Simulation summary

Within r2SCAN, Au3InSbBi (space group P21/m) (remark: doubtful: it includes the strain energy of another functional's geometry) is found to have an enthalpy of formation of -0.05 eV/atom.
Within PBEsol, Sc3As2S (space group P-3m1) is found to have an enthalpy of formation of -1.62 eV/atom.
Within LAK, Zr6PtAl2 (space group P-62m) (remark: doubtful: it includes the strain energy of another functional's geometry) is found to have an enthalpy of formation of -0.56 eV/atom.
Cr3Rh4 (space group I4/mmm) was studied in r²SCAN-L, where its enthalpy of formation equals 0.03 eV/atom.
Cd3Zn3Se5Te (space group P3m1) was studied in r2SCAN, where its enthalpy of formation equals -0.73 eV/atom.
V5Ni (space group P63/mmc) was studied in MACE-MPA-0 (machine-learned potential), where its enthalpy of formation equals 0.06 eV/atom.
Within MACE-MPA-0 (machine-learned potential), HfGeO4 (space group Cmmm) is found to have an enthalpy of formation of -2.68 eV/atom.
Within r2SCAN, YSc2GaC (space group P4/mmm) is found to have an enthalpy of formation of -0.75 eV/atom.
SrAg2GeSi (space group I4mm) was studied in PET-OMat-S (machine-learned potential), where its enthalpy of formation equals -0.32 eV/atom.
Ba2PdS (space group Imma) was studied in LDA (remark: doubtful: it includes the strain energy of another functional's geometry), where its enthalpy of formation equals -1.31 eV/atom.
Within PBEsol, SrMgPd4Sn2 (space group R-3m) is found to have an enthalpy of formation of -0.68 eV/atom.
TaBAsO (space group P4/nmm) was studied in SCAN+rVV10, where its enthalpy of formation equals -0.25 eV/atom.